a freestanding (010)-oriented ZrO2 thin film 6 cation layers thick, cut from the ferroelectric orthorhombic Pca2_1 phase (polarization along the c axis, 2×1 cell, bare, 1 Zr replaced by Ti per 54 Å² cell, dopants in the second cation layer) was studied in r2SCAN+rVV10 (remark: not checked against measurements), where its energy of solution of rutile TiO2 with formation of monoclinic ZrO2 equals -0.333 eV per Ti and its change in E_vac(dopant side) − E_vac(far side) due to doping equals -0.19 eV.